With HSE06, we obtain for In8CoSc2 [P4/mmm] a DOS near E_F (about ±0.4 eV) of 0.359 states/eV per atom.
With PBEsol, we obtain for NiCoFe2B4 [Pm] (Amm2 order) (remark: doubtful: it relaxed to a cell whose proportions differ from the given one's by over 8%) a DOS near E_F (about ±0.4 eV) of 0.496 states/eV per atom, a spin polarization near E_F of -12.11 % and a maximum site-projected spin moment of 0.707 μ_B.
Calculations on Mn5B2Ga [I4/mcm] with r²SCAN yield a DOS near E_F (about ±0.4 eV) of 0.481 states/eV per atom, a spin polarization near E_F of 17.02 % and a maximum site-projected spin moment of 2.480 μ_B.
Calculations on BiIn3Au2Ni10 [Pmmm] with PBEsol yield a DOS near E_F (about ±0.4 eV) of 0.832 states/eV per atom.
Calculations on Os2Au5Si [Pbam] with optB86b-vdW yield a DOS near E_F (about ±0.4 eV) of 0.608 states/eV per atom.
Calculations on Au3CuMn2 [Cmmm] (+1.2% shear strain between [001] and [100]) with PBEsol yield a DOS near E_F (about ±0.4 eV) of 0.606 states/eV per atom, a maximum site-projected spin moment of 3.788 μ_B, a total energy per atom referenced to zero strain of 0.542 meV/atom and a shearing stress (τ) of 0.951 GPa.
Calculations on HfCrCN [Imma] with HSE06 yield a DOS near E_F (about ±0.4 eV) of 0.072 states/eV per atom, a spin polarization near E_F of -2.41 % and a maximum site-projected spin moment of 2.610 μ_B.
With PBEsol, we obtain for InAgSe2 [P4/mmm] a DOS near E_F (about ±0.4 eV) of 0.389 states/eV per atom and an energy relative to the R-3m ordering of 37.25 meV/atom.
Calculations on Cu3CoMo4Nb4Ti4 [P-43m] with r²SCAN yield a DOS near E_F (about ±0.4 eV) of 0.788 states/eV per atom, a spin polarization near E_F of 6.01 % and a maximum site-projected spin moment of 1.478 μ_B.
Calculations on Ga2B4N3P3 [P3m1] with HSEsol yield a DOS near E_F (about ±0.4 eV) of 0.089 states/eV per atom.
Calculations on Pt3SeS3Te2 [P3m1] (P3m1 order with 33% unlike pairs) with HSE06+D3(BJ) yield a DOS near E_F (about ±0.4 eV) of 0.223 states/eV per atom.
Calculations on GeSi8C3 [P3m1] with LDA yield a DOS near E_F (about ±0.4 eV) of 0.190 states/eV per atom.